Computed values

Calculations on an ordered alloy with Sc on 1 of 16 Mo sites in Mo (space group Im-3m) (neutral Mo15Sc cell of symmetry Pm-3m, in tension along [100], other stresses relaxed) with r²SCAN yield a separation of the neighboring molybdenum atoms pulled apart most under tensile loading to 12.5% strain of 3.674 angstrom, a separation of the neighboring molybdenum atoms pulled apart most under tensile loading to 13.9% strain of 3.752 angstrom, a separation of the neighboring molybdenum atoms pulled apart most under tensile loading to 15% strain of 3.809 angstrom, a separation of the neighboring molybdenum atoms pulled apart most under tensile loading to 16.2% strain of 3.878 angstrom and a separation of the neighboring molybdenum atoms pulled apart most under tensile loading to 17.5% strain of 3.941 angstrom.